Simulation summary

crystal  space group  case  functional  remark  result
Ir1 Pt1 Si2 Zr2  Pmn2$_1$  -  r2SCAN+rVV10  -  density of states within about 0.4 eV of the Fermi level 0.456 states/eV per atom
Zr3TaNb2N6  P3m1  W substituting for Nb (site 2 of 2), 1 in 8  mTASK  -  density of states within about 0.4 eV of the Fermi level 0.291 states/eV per atom
Ti2NbIn  P4/mmm  neutral In-on-Nb antisite, 32-atom cell  r2SCAN+D3(BJ)-ATM+SOC  -  density of states within about 0.4 eV of the Fermi level 0.927 states/eV per atom
Mg1 S3 Y2  I4/mmm  (110) facet, thickness t = 10.7 Å  DFT-r2SCAN  -  density of states within about 0.2 eV of the Fermi level 0.343 states/eV per atom
In5 S7  C2/m  (110) facet, thickness t = 7.2 Å  DFT-HSE06  doubtful: it includes the strain energy of another functional's geometry  surface energy 0.35 J/m²
Y2BiO2  I4/mmm  -  mTASK  -  density of states within about 0.4 eV of the Fermi level 0.109 states/eV per atom
Ta5NbC6  P-3m1  neutral Ta-on-Nb antisite, 48-atom cell, from the pure elements  r2SCAN+SOC  doubtful: it includes the strain energy of another functional's geometry  defect formation energy -0.07 eV
FeSi2  Fm-3m  (110) surface, 3.8 Å film  DFT-r2SCAN  -  surface energy 1.58 J/m²